Simulation summary

trigonal Ba₃ScPu₂O₉ (P3̄m1)
functional: r2SCAN
unsigned on-site spin magnetic moment (Pu, w/ SOC): 2.98 μB
total spin magnetization with SOC: 0.00 μB per formula unit

tetragonal HfFe₄Al₈ (I4/mmm)
functional: r2SCAN
unsigned on-site spin magnetic moment (Hf, w/ SOC): 0.23 μB
unsigned on-site spin magnetic moment (Fe, w/ SOC): 1.87 μB
total spin magnetization with SOC: 6.38 μB per formula unit